DFT results

| crystal | symmetry | system | method | remark | result |
|---|---|---|---|---|---|
| AlB2 | P6/mmm | Cr dopant on an Al site, 12.5% Cr doping | HSE06 hybrid DFT | doubtful | total magnetization of the cell 2.526 Bohr magnetons; max. atomic spin moment ms 2.639 Bohr magnetons |
| Cu4MnSe4 | I-42m | neutral Cu self-interstitial, supercell of 36 atoms | HSE06 hybrid DFT | - | total magnetization of the cell 13.08 Bohr magnetons; max. atomic spin moment ms 4.144 Bohr magnetons |
| ilmenite CdSnO3 | R-3 | Ca dopant on a Sn site, 1 in every 8 substituted | optB86b-vdW | - | total magnetization of the cell 1.998 Bohr magnetons; max. atomic spin moment ms 0.151 Bohr magnetons |
| Mg2Ga10B3N3P12 | P1 | close pair | r2SCAN+D4 | doubtful | total magnetization of the cell 0.284 Bohr magnetons; max. atomic spin moment ms 0.058 Bohr magnetons |
| Na2LiRhCl6 | R3 | neutral Na vacancy (site 1 of 2), 30-atom cell | optB88-vdW | - | total magnetization of the cell 1 Bohr magnetons; max. atomic spin moment ms 0.316 Bohr magnetons |
| B-Nb2O5 | C2/c | Zn dopant on a Nb site, 1 in every 8 substituted | r2SCAN-L | - | total magnetization of the cell 3 Bohr magnetons; max. atomic spin moment ms 1.021 Bohr magnetons |
| HgRhF6 | R-3 | Au dopant on a Hg site, 1 in every 4 substituted | HLE16 | - | total magnetization of the cell 4.994 Bohr magnetons; max. atomic spin moment ms 0.728 Bohr magnetons |
| Rb3RhF6 | P-1 | neutral Rb vacancy (6-fold site), 30-atom cell | GGA-PBEsol | - | total magnetization of the cell 1 Bohr magnetons; max. atomic spin moment ms 0.236 Bohr magnetons |
| Mg2Zn5O7 | R-3m | Al substituting for Zn (site 2 of 3), 20% Al | AM05 | doubtful | total magnetization of the cell 0.100 Bohr magnetons; max. atomic spin moment ms 0.022 Bohr magnetons |
| Hf2TiSiO8 | I-4m2 | Sc dopant on a Ti site, 1 in every 4 substituted | GGA-PBEsol | doubtful: the moment doesn't fit the electron count, so bands are partly filled on this k-mesh | total magnetization of the cell 0.707 Bohr magnetons; max. atomic spin moment ms 0.035 Bohr magnetons |
| Cu6SnWSe8 | F-43m | Mn dopant on a Cu site, 1 in every 24 substituted | DFT-LDA | - | total magnetization of the cell 4.092 Bohr magnetons; max. atomic spin moment ms 3.566 Bohr magnetons |
| beta-Y2Si2O7 | C2/m | Sr dopant on an Y site, 1 in every 6 substituted | GGA-PBEsol | - | total magnetization of the cell 0.986 Bohr magnetons; max. atomic spin moment ms 0.151 Bohr magnetons |
| HfSnS4 | P3m1 | Nb dopant on a Hf site (site 1 of 2), 1 in every 6 substituted | vdW-DF-cx | doubtful: the moment doesn't fit the electron count, so bands are partly filled on this k-mesh | total magnetization of the cell 0.624 Bohr magnetons; max. atomic spin moment ms 0.364 Bohr magnetons |
| Ba2Ag2NiO2Se2 | I4/mmm | S dopant on a Se site, 1 in every 8 substituted | r2SCAN meta-GGA | doubtful: the cells may be in different spin or electronic states, so their differences needn't come from the stated change | total magnetization of the cell 6 Bohr magnetons |
| CsCdN3O6 | R3 | S dopant on a N site, 8.33% S doping | HLE16 | - | total magnetization of the cell 0.998 Bohr magnetons; max. atomic spin moment ms 0.309 Bohr magnetons |
| In2Ga2SSe3 | Pm | neutral Ga vacancy defect (next to 1 Ga, 2 S and 1 Se), supercell of 32 atoms | BEEF-vdW | doubtful: the moment doesn't fit the electron count, so bands are partly filled on this k-mesh | total magnetization of the cell 0.663 Bohr magnetons; max. atomic spin moment ms 0.095 Bohr magnetons |
| KAuH3 | I4/mmm | Sr dopant on a K site, 1 in every 8 substituted | HSE06 hybrid DFT | doubtful | total magnetization of the cell 0.000 Bohr magnetons; max. atomic spin moment ms 0.000 Bohr magnetons |
| AgAlO2 | Pna21 | Se substituting for Ag, 1 in 8 | GAM | - | total magnetization of the cell 0.999 Bohr magnetons; max. atomic spin moment ms 0.426 Bohr magnetons |
| BiTaO4 | P-1 | Ir dopant on a Ta site (site 1 of 2), 1 in every 4 substituted | TASK | - | total magnetization of the cell 1.998 Bohr magnetons; max. atomic spin moment ms 1.112 Bohr magnetons |
| HMnNiO3 | Cmc2_1 | neutral Ni vacancy defect, supercell of 24 atoms | r2SCAN meta-GGA | - | total magnetization of the cell 2 Bohr magnetons; max. atomic spin moment ms 3.284 Bohr magnetons |
| beta-InSe | - | Co dopant on an In site, 1 in every 16 substituted | rVV10 | - | total magnetization of the cell 2 Bohr magnetons; max. atomic spin moment ms 1.839 Bohr magnetons |
| TeAsI | P2_1/m | neutral As vacancy defect, supercell of 24 atoms | HSE06+D3(BJ) | doubtful | total magnetization of the cell 0.000 Bohr magnetons; max. atomic spin moment ms 0.004 Bohr magnetons |
| Li2NiO3 | C2/m | Co substituting for Ni, 1 in 12 | MS1 | - | total magnetization of the cell 1 Bohr magnetons; max. atomic spin moment ms 0.847 Bohr magnetons |
| ferroelectric LiTaO3 | R3c | Ba dopant on a Ta site, 1 in every 8 substituted | PBEsol+SOC | - | total magnetization of the cell 2.991 Bohr magnetons; max. atomic spin moment ms 0.505 Bohr magnetons; magnitude of the largest atomic orbital magnetic moment 0.012 Bohr magnetons |